Calculated properties

crystal, case, method, remark, result
TiI surface species on C54-TiSi₂(131) with Si and Ti in the outermost layer (axis lengths a < b < c), -, RPBE//rev-vdW-DF2, the same calculation in rev-vdW-DF2 missed its lab check, "ΔE_f (vs. Ti(s), HI(g), H₂(g)) -2.08 eV"
a-SiO₂ surface at a free OH coverage of 1.4 per nm², "one impact of a neutral 35 eV Ar atom, incident along the normal, aimed at a point 0.1 Å from the highest Si atom, on a line that passes 1.28 Å from O at the top and 1.96 Å from H 0.1 Å above the top, slab at 0 K, at the moment of the greatest force on the projectile", r2SCAN meta-GGA, "not checked against measurements; one trajectory, not a mean; a learned potential made the glass", potential energy relative to the slab at rest and the projectile at infinity 16.41 eV